DFT results

vdW-DF3-opt1 run on KMgPCl6 (P312), under biaxial strain of +3.6% in the (10-10) plane finished: strain energy = 6.356 meV atom⁻¹, average in-plane normal stress (+ tensile, − compressive) = 1.044 GPa
r²SCAN run on Ba2SrPbPt2O6 (Cm), +1.6% (010) biaxial strain, out-of-plane dimension fixed finished: strain energy = 5.376 meV atom⁻¹, average in-plane normal stress (+ tensile, − compressive) = 3.064 GPa
optB88-vdW run on Ag2AsS3 (Imm2), -4.5% (100) biaxial strain, out-of-plane dimension fixed finished: strain energy = 31.42 meV atom⁻¹, average in-plane normal stress (+ tensile, − compressive) = -5.212 GPa
PET-OMAD-S+D3(BJ) (machine-learned potential) run on orthorhombic caesium lead bromide, +1.2% [100] uniaxial strain finished: strain energy = 0.238 meV atom⁻¹, uniaxial stress (+ tensile, − compressive) = 0.185 GPa
MACE-MPA-0 (machine-learned potential) run on BaMn2Sn2 (I4/mmm), +1.5% [100]/[001] shear strain finished: strain energy = 0.316 meV atom⁻¹, shear component of the stress tensor = 0.254 GPa
GGA-PBEsol run on SnGe3Si6 (Imm2), under biaxial strain of -3% in the (100) plane finished: strain energy = 19.44 meV atom⁻¹, average in-plane normal stress (+ tensile, − compressive) = -4.595 GPa
SG4 run on HgTe (F-43m), +2% uniaxial strain along [111], other dimensions held finished: strain energy = 2.857 meV atom⁻¹, uniaxial stress (+ tensile, − compressive) = 1.335 GPa
PET-MAD-S 1.6 (machine-learned potential) run on SbSO (I4/mmm), +1% [110] uniaxial strain finished: strain energy = 0.875 meV atom⁻¹, uniaxial stress (+ tensile, − compressive) = 1.666 GPa